Formula, Case, Theory, Remark, Result
vacuum-separated Hf0.5Zr0.5O2 (001) slab containing 8 cation layers and constructed from the monoclinic structure (space group P21/c), "Hf and Zr in alternate planes, with 2 H2O taken up on each face per 27 Å² cell", r2SCAN+rVV10, not checked against measurements; sensitive to the arrangement of H, mean bond length of O bound to 2 cations (at the face with the higher vacuum level) 2.04 Å; mean Bader charge of O bound to 2 cations (at the face with the higher vacuum level) -1.28 e; mean bond length of O bound to 3 cations (at the face with the higher vacuum level) 2.10 Å; mean Bader charge of O bound to 3 cations (at the face with the higher vacuum level) -1.31 e; mean bond length of OH bound to 2 cations (at the face with the higher vacuum level) 2.19 Å; mean Bader charge of OH bound to 2 cations (at the face with the higher vacuum level) -0.70 e
a free-standing (011) film of 8 cation layers cut from polar orthorhombic (Pca21) ZrO2, "polar axis c, with 1 × (O²⁻ added on the positive face and O²⁻ taken off on the negative face) per 38 Å² cell", r2SCAN+rVV10, not checked against measurements; it may have no barrier to the lower form; only metastable, mean bond length of O bound to 2 cations (at the polarization's positive face) 2.00 Å; mean Bader charge of O bound to 2 cations (at the polarization's positive face) -1.26 e; mean bond length of O bound to 3 cations (at the polarization's positive face) 2.14 Å; mean Bader charge of O bound to 3 cations (at the polarization's positive face) -1.34 e
isolated slab with 8 metal-atom layers built from bulk ferroelectric Pca21 HfO2 in the (011) orientation, "polar axis c, at +1.5% biaxial strain, bare", r2SCAN+rVV10, not checked against measurements; it may have no barrier to the lower form; only metastable, mean bond length of O bound to 2 cations (at the polarization's negative face) 2.01 Å; mean Bader charge of O bound to 2 cations (at the polarization's negative face) -1.25 e; mean bond length of O bound to 3 cations (at the polarization's negative face) 2.12 Å; mean Bader charge of O bound to 3 cations (at the polarization's negative face) -1.31 e